Al atom inserted into amorphous W36Si14N50, inserted into the largest voids, then relaxed, average over sites / r²SCAN (remark: this method missed its lab check; a learned potential made the glass; the glass settled further at some sites; an estimate, as the glass settled further at some sites; single hops understate the barrier to diffusion) / dissolution energy at the saddle point of the lowest-barrier hop, relative to bulk Al: 0.22 eV
Al3Ru2 in I4/mmm, tin diffusion via vacancies, initial configuration Sn on Ru site plus V(Ru), ground-state pair has Sn shifted to the Al site / RPBE on r2SCAN geometries (remark: the same calculation in r2SCAN missed its lab check; an upper bound) / Q at fixed vacancy concentration: 2.77 eV
abstraction SnCl4(g) + SiCl3(g) → SnCl3(g) + SiCl4(g) / ωB97M-V//ωB97X-D3(BJ) (remark: this method missed its lab check on activation energies) / H(TS) − H(separated reactants) at 298 K on the doublet (S = 1/2) surface: 12.6 kJ/mol
indium phosphide, pair made of sulfur substituting for phosphorus and a missing indium atom, most stable geometry for each charge state / r²SCAN (remark: the spin is unsure) / relaxation volume ΔV_rel of the 0 charge state: -13.1 Å3 / lowest (most negative or least positive) strain derivative of the formation energy among defect orientations, (001) biaxial tension, q = 0: 51 meV/% / (dE_f/dε_∥)_max over orientations, (001) biaxial strain, tension positive, q = 0: 51 meV/% / lowest slope of formation energy vs. tensile strain among defect orientations, uniaxial stress along [110], charge 0: 2 meV/% / rate of change of the formation energy with uniaxial-stress tensile strain along [110], q = 0, highest value over orientations: 48 meV/%
bare Mo(110), band of the in-plane vibration of H bonded to three Mo (mixed with the up-and-down vibration of H bonded to three Mo; the higher in wavenumber of 2 such; one mode per cell) at the reacting site before the step OMe* + H* → MeOH (earlier: MeOH dissociates at a bond to H), 1.1 nm² cell / r2SCAN+rVV10 / portion of the band attributable to the stated motion: 67 %
hydroxylated monoclinic ZrO2 (001) facet with 7.5 μ-OH groups per nm², C atom (in C9H17N2Zr; bonded to H, 2 C and Zr; one of 5 alike) of the adsorbed product of the step O-H* + ZrCp(NMe2)3 → O-Zr(C5H5)(NMe2)2* + HNMe2, θ = 0.93 nm⁻² / PBEsol ΔSCF on r2SCAN+rVV10 geometries (remark: not checked against measurements; the product may have lower forms) / C 1s core-level shift (CLS) vs. C bonded to H, 2 C and Zr in gas-phase ZrCp(NMe2)3: -0.35 eV
aluminum nitride, pair made of germanium substituting for aluminum and a hydrogen interstitial defect, charge -1, spin 1/2, about Cs symmetry, nucleus: N with 3 Al at 1.85 to 1.87 Å and 1 Ge at 2.10 Å, 2.1 Å from the atom with the most spin / DD-PBE0 on HSE06 geometries (remark: this charge is never the stable one) / ¹⁴N Fermi contact hyperfine constant: 59.9 MHz / nitrogen-14 anisotropic hyperfine parameter (A∥ − a)/2: 6.32 MHz / ¹⁴N quadrupole coupling constant e²qQ/h: 1.07 MHz / net unpaired spin inside the atomic Voronoi polyhedron: 0.138 electrons
Al(C2H5)_ads → Al_ads + C2H5_ads on Al/Ru-terminated RuAl(110) / optB88-vdW//rev-vdW-DF2 (remark: the same calculation in rev-vdW-DF2 missed its lab check) / E_TS − E_IS, with the adsorbed reactant as initial state: 0.90 eV
amorphous indium gallium zinc oxide with an atomic ratio of In:Ga:Zn = 1:4:1, Ga atom (bonded to 4 O; 3.79 Å from the defect) at an O vacancy (charge 0; the missing O was bonded to 1 Ga and 2 Zn; nearest metals Zn at 1.5 Å, Ga at 1.7 Å, Zn at 1.9 Å, Ga at 3.2 Å and In at 3.6 Å) / LAK on r2SCAN geometries (remark: such values missed their lab check; a learned potential made the glass; includes a lasting rearrangement of the glass) / ⁷¹Ga quadrupole coupling constant (C_Q): 10.1 MHz
rutile tin dioxide in P42/mnm, pair made of aluminum substituting for tin and niobium substituting for tin, charge +1, spin 1/2, about Cs symmetry, nucleus: Al with 6 O at 1.90 to 2.17 Å, part of the defect, 2.03 Å from the atom with the most spin / DD-PBE0 on HSE06 geometries / ²⁷Al quadrupolar coupling constant: 5.71 MHz / net unpaired spin inside the atomic Voronoi polyhedron: -0.008 electrons
amorphous HfO2 film on amorphous In3GaZn2O8, In atom (bonded to 5 O at 2.11 to 2.28 Å and 1 N at 2.36 Å; bonded to the added N; 2.7 Å into the amorphous In3GaZn2O8 from the interface) at N on O's site with added H (charge 0; 2.4 Å into the amorphous In3GaZn2O8 from the interface) in a stack / PBEsol ΔSCF on HSE06 geometries (remark: atoms' shifts narrowly missed their lab check; one small model of the interface) / In 3d core-level shift relative to the same atom in the defect-free structure: 0.25 eV / In 3d chemical shift due to initial-state effects, relative to the same atom in the defect-free system: 0.29 eV / core-hole screening contribution to the In 3d shift with respect to the same atom in the absence of the defect: -0.04 eV
reaction Cu(hfac)(cod)* → Cu(hfac)* + cod* on Al-terminated θ-CuAl2(001) precovered with 21.9 Cu per nm², 1.83 nm² cell, cod: 1,5-cyclooctadiene, hfac: hexafluoroacetylacetonate / r2SCAN+rVV10//rev-vdW-DF2 (remark: the same calculation in rev-vdW-DF2 missed its lab check on clean surfaces' barriers; the barrier may be far too high, as the path may not begin at the reactant's lowest pose; counts from the reactant's rearranged layer; the top may be too high, as its layer is in a higher form than the reactant's; the layer is metastable; only an estimate, as no saddle converged) / transition-state energy referenced to the vapor-phase reactant: -2.49 eV
antipolar Pbca HfO2 co-doped with 12.5% La and 6.25% Si on the cation sublattice and charge-compensated by 3.12% vacancies on the O sublattice, stress-free, Hf26La4Si2O62 SQS supercell, one configuration / GGA-PBEsol (remark: not checked against measurements) / smallest of the three pseudocubic lattice parameters: 5.057 angstrom / second-longest pseudocubic lattice parameter: 5.125 angstrom / longest pseudocubic lattice constant: 5.273 angstrom
the transition state in the aqueous cleavage of the Cd-S bond of Cd(OH)(H2O)2-SH (a cluster model of CdS) by water, 3 further explicit waters, in pure water, hydrolysis; at this point: Cd-S breaks / B3LYP-D4/C-PCM / internuclear distance of the scissile Cd–S bond to the leaving group: 3.503 angstrom / imaginary frequency magnitude: 59 cm^-1
Q³ α-cristobalite SiO2(101) surface (4.9 SiOH nm⁻²), band of the symmetric Si-O stretch of O bonded to two Si (mixed with the symmetric Si-O stretch of O bonded to C and Si; skeletal bend at Si bonded to four O; one mode per cell) at the reacting site after the step O-H* + Si(nPr)(OMe)3 → O-Si(OMe)3* + C3H8, 1.6 nm² per periodic cell / GGA-PBEsol (remark: the product may have lower forms) / ⟨d⟩ of the stretching bonds: 1.622 angstrom
dissociation of adsorbed Rh(hfac)(CO)2 into adsorbed Rh(hfac)(CO) and adsorbed CO on Rh(111) carrying 23.5 preadsorbed B atoms per nm², 1.57 nm² cell, hfac: hexafluoroacetylacetonate / r2SCAN+rVV10//rev-vdW-DF2 (remark: the same calculation in rev-vdW-DF2 missed its lab check on clean surfaces' barriers; the surface itself rearranges; the layer has a lower arrangement that the search missed; the barrier may be too high, as the path starts above the reactants' lowest state; the search may have missed a lower arrangement of the layer; the slab's lower magnetic state isn't used) / E_TS − E_IS, with the adsorbed reactant as initial state: 0.57 eV
magnesium aluminate spinel in Fd-3m, iron interstitial defect / HSE (remark: a lower state may be missing; less sure for a partly filled d or f shell; the host's gap may be too narrow; this method missed its lab check) / charge-state transition level (0/−1) referenced to the VBM: 6.84 eV / charge-state transition level (0/−1) under the CBM: 0.34 eV
gallium phosphide, gold substituting for gallium, most stable geometry for each charge state / r²SCAN (remark: not checked against measurements) / one third of the trace of the isotropic elastic dipole tensor, Tr(P)/3, in the -2 charge state with the Fermi energy at the valence-band edge (positive if the defect expands the lattice): 1.8 eV
gallium nitride, pair made of sulfur substituting for nitrogen and a missing gallium atom, spin-3/2 defect with charge +1 in a roughly C_3v configuration / DD-PBE0 on HSE06 geometries (remark: the ground state is unsure) / summed spin population Σρ(Ga): 0.00 electrons / summed spin population Σρ(N): 2.89 electrons / summed spin population Σρ(S): 0.11 electrons
amorphous SiO2 film on amorphous InGaZnO4, Ga atom (bonded to 4 O at 1.86 to 2.02 Å and 1 F at 1.97 Å; bonded to the added F; 2.4 Å into the amorphous InGaZnO4 from the interface) at an O vacancy with added H and F (charge +2; 2.9 Å into the amorphous InGaZnO4 from the interface) in a stack / HSE06 ΔSCF (remark: atoms' shifts narrowly missed their lab check; one small model of the interface; includes a wider rearrangement of the stack) / core-level shift (CLS) of Ga 2p from its mean binding energy inside the pristine (defect-free) amorphous InGaZnO4: 1.11 eV
magnesium-doped Hf0.25Zr0.75O2 in the polar Pca2_1 phase, Mg on 6.25% of cation sites with compensating V_O on 3.12% of O sites, stress-free, Zr23Hf7Mg2O62 SQS supercell, one configuration / HSE06 on r2SCAN+rVV10 geometries (remark: not checked against measurements) / computed E_gap (counting any defect levels): 5.29 eV
a single Zn adatom at an A step (with a square microfacet) of Cu(111) / transition-state theory on PBEsol with r2SCAN+rVV10's prefactor (remark: the same calculation in r2SCAN+rVV10 missed its lab check on barriers; the prefactor is assumed, and may be tenfold off) / rate constant k(25 °C) per path for descent of the step by the exchange mechanism: 230000 s⁻¹ / rate constant k(100 °C) per path for descent of the step by the exchange mechanism: 5.4e+06 s⁻¹ / rate constant k(250 °C) per path for descent of the step by the exchange mechanism: 2e+08 s⁻¹ / rate constant k(400 °C) per path for descent of the step by the exchange mechanism: 1.5e+09 s⁻¹
Bi atom inserted into amorphous Ni60Nb40, inserted into the largest voids, then relaxed, average over sites / r²SCAN (remark: this method missed its lab check; a learned potential made the glass; some hops end in hardly any well; single hops understate the barrier to diffusion) / lowest barrier for a single hop: 1.46 eV
Nb-site Sn in amorphous Ni60Nb40, site average / PBEsol on r2SCAN geometries (remark: not checked against measurements; a learned potential made the glass; only 2 sites gave a value) / E_sub with μ_Sn and μ_Nb set to the bulk elements: -0.13 eV